First-principles data

r²SCAN+D4 run on GaIn₂Ag₃O₆ (C2/m, No. 12) finished: formation energy = -1.32 eV/atom
SevenNet-0 (machine-learned potential) run on Nb4Ni4SiGe3 (I4mm) finished: volume = 14.4 Å³/atom
DFT (PBEsol) run on Ni3Ga2Al (P-3m1) finished: theoretical band gap = 0.00 eV
HSE06+D3 run on BSeCl (Amm2, No. 38), -1% uniaxial strain along [010] finished: lattice constant a = 3.203 Å, lattice constant b = 7.490 Å, lattice constant c = 6.516 Å, density = 2.661 g/cm³, mean distance to the nearest neighbour = 1.799 Å, shortest distance from Se to its first shell of neighbours = 1.960 Å
PET-OMat-S (machine-learned potential) run on Au₂Cs₃I (Immm, No. 71), -3% uniaxial strain along [001] finished: volume = 54.2 Å³/atom
PET-OMAD-S (machine-learned potential) run on Li2LaBiTe4 (P2/m) finished: lowest optical phonon at the zone centre (negative if imaginary) = 15.53 cm⁻¹
WC run on Rh₃La₂Ge (R-3m, No. 166), -1.5% biaxial strain in the (0001) plane finished: theoretical band gap = 0.00 eV
hybrid DFT (HSE06) run on Cd₃CaO₄ (Cmmm, No. 65) finished: volume = 13.2 Å³/atom
DFT (PBEsol) run on AlKO₃ (P4mm, No. 99) (remark: doubtful: the cell is unstable against strain in DFT) finished: elastic constant C11 = 109.3 GPa, elastic constant C12 = 77.52 GPa, elastic constant C13 = 47.67 GPa, elastic constant C33 = 70.51 GPa, elastic constant C44 = 24.47 GPa
PBEsol+DMFT run on Ni₄CaO₈ (R-3m, No. 166), +0.5% biaxial strain in the (0001) plane finished: largest lasting moment of a d shell in the paramagnet = 1.773 μB, largest instantaneous moment of a d shell = 1.841 μB
DFT (PBEsol) run on AlLi₃Ba₂ (Cm, No. 8) finished: density = 2.891 g/cm³, mean distance to the nearest neighbour = 3.044 Å, lattice constant a = 11.52 Å, lattice constant b = 5.304 Å, lattice constant c = 8.350 Å, β of the conventional cell = 133.5 °
DFT (PBEsol) run on HgAg₂GeSe₂Te₂ (Fmm2, No. 42) finished: lowest optical phonon at the zone centre (negative if imaginary) = 12.28 cm⁻¹